Simulation summary

We ran revPBE on CoAu2Cu [C2/m] (at 3 GPa) and found that its calculated band gap is 0.00 eV. When Y6PbSn [P4/mmm] is calculated with PBE+SOC, the calculated band gap is 0.00 eV. When KNiF3 [P4/mmm] (at 1.5 GPa) is calculated with SevenNet-0 (machine-learned potential), the volume is 13.2 Å³ per atom. When SrCeO3 [P3m1] (-1% biaxial strain in the (0001) plane) is calculated with DFT-PBEsol, the calculated band gap is 1.95 eV. When SnGe [F-43m] is calculated with DFT-r2SCAN, the shear modulus (Hill average) is 36.11 GPa, the Young's modulus (Hill average) is 88.78 GPa, the elastic constant C11 is 89.01 GPa, the elastic constant C12 is 37.45 GPa and the elastic constant C44 is 45.27 GPa. We ran DFT-PBE on HfZr3S8 [I-42m] and found that its volume is 20.9 Å³ per atom. We ran DFT-r2SCAN on WMo3 [P2/m] (-2.4% uniaxial strain along [001]) and found that its longest distance from W to its first shell of neighbours is 2.759 Å and its mean transverse strain is 0.732 %. When CaHoPd2 [Fm-3m] (-1.5% biaxial strain in the (001) plane) is calculated with DFT-PBE (remark: not the ground state; doubtful: it includes the strain energy of another functional's geometry), the energy relative to the unstrained cell is 10.87 meV/atom. When SnTiSe4 [P-3m1] is calculated with DFT (LDA) (remark: without LO-TO splitting), the top optical phonon is 274 cm⁻¹. When zinc blende CoN (-2.4% uniaxial strain along [111]) is calculated with DFT-PBE, the lowest optical phonon at the zone centre (negative if imaginary) is 606.9 cm⁻¹. When Hf3N2 [R3m] (+1.5% biaxial strain in the (0001) plane) is calculated with DFT-PBE, the density of states within about 0.2 eV of the Fermi level is 0.627 states/eV per atom, the energy relative to the unstrained cell is 6.966 meV/atom and the mean in-plane stress, positive in tension is 5.163 GPa. We ran EAM (force field) on TiW [Cmmm] (remark: without LO-TO splitting) and found that its top optical phonon is 285 cm⁻¹.